First-principles data

| formula | case | functional | remark | N 1s binding energy (referenced to the Fermi level, calibrated to one measured line) [eV] |
|---|---|---|---|---|
| uncovered (111) face of copper | N atom (bonded to H and 2 C, and to Cu of the surface) of intact adsorbed HNEt2, adsorbed at an areal density of 1.14/nm² | PBEsol ΔSCF on r2SCAN+rVV10 geometries | its lab check passed, but had no case like this | 399.58 |